First-principles data

r²SCAN predicts that EuZn2Si2 in I4/mmm has a K0 of 76 GPa. r²SCAN predicts that Au2GaSn in P-6m2 has a K0 of 91 GPa. r²SCAN gives Ta3Co2Ni4Ga3 in No. 139 a K0 of 211 GPa. r²SCAN gives LaAu2Sn in No. 225 a K0 of 85 GPa. r²SCAN gives LaIr3 in No. 166 a K0 of 197 GPa. r²SCAN gives Ba2TiVO6 in No. 107 a K0 of 129 GPa. r²SCAN predicts that ZrIn3 in I4/mmm has a K0 of 85 GPa. r²SCAN gives HfFeAs in Pnma (no spin) a K0 of 199 GPa. r²SCAN gives EuIr2P2 in No. 154 a K0 of 150 GPa. PBE predicts that Mg2PdO4 in No. 74 has a K0 of 136 GPa. r²SCAN predicts that NaAlO2 in No. 33 has a K0 of 88 GPa. r2SCAN+rVV10 predicts that SbB3O6 in No. 5 has a K0 of 63 GPa. r2SCAN+rVV10 predicts that RbP2N3S in No. 12 has a K0 of 37 GPa. r²SCAN predicts that BeAl2C2 in Pnma has a K0 of 175 GPa. PBE gives SiBCP in No. 160 a K0 of 184 GPa. r²SCAN predicts that Ta6CN2 in No. 164 has a K0 of 283 GPa.